Calculated properties

When In2PbCl6 in R3 (on the lattice of In2PbBr6) is calculated with r2SCAN meta-GGA, the mean nearest-neighbor separation is 2.653 Å and the average first-shell bond length around the Cl site is 2.794 Å.
We ran HSE06+D3 on H in I4/mmm and found that its density ρ is 0.159 g/cc. Experiment gives H2 (hexagonal, P63/mmc) a density of 0.088 g/cm³ (single crystal, solid hydrogen, below 14.0 K).
We ran r2SCAN meta-GGA on SrPtGa in P-6m2 and found that its room-temperature resistivity is 24 μΩ cm.
We ran BEEF-vdW on K2TeCl4 in I4/mmm (remark: without LO-TO splitting) and found that its highest optical phonon frequency at Γ is 243 1/cm.